DFT results

beta-Ga2O3 (C2/m), V on Ga's site, octahedral Ga site, charge +2, no free-carrier scattering, 1e20 defects/cm³, averaged over directions by HSE06 (partly with r2SCAN force constants) + T-matrix and Boltzmann transport (remark: the same calculation in r2SCAN missed its lab check on dopants that give free carriers; the change in the bonds probably reaches beyond the atoms calculated) => κL (300 K, defect mass perturbation only) 16.1 W m⁻¹ K⁻¹
bixbyite indium oxide, Se(O), charge state +4, off-site Se (interstitial–vacancy-like), free-carrier scattering neglected, defect concentration 1×10²⁰ cm⁻³ by r2SCAN + T-matrix and Boltzmann transport (remark: this method missed its lab check on dopants that give free carriers) => κL (300 K, defect mass perturbation only) 13.0 W m⁻¹ K⁻¹